Calculated properties

compound & case & theory & remark & free-surface segregation energy from a substitutional site in bulk Cu (negative if bound) (solute at its most stable site on either fracture surface) [eV] \\
\hline
Cl at the fcc Cu Σ9 (221)[1-10] symmetric tilt GB & solute coverage of one atom per 0.77 nm² & DFT-r2SCAN & not checked against measurements & -4.08 \\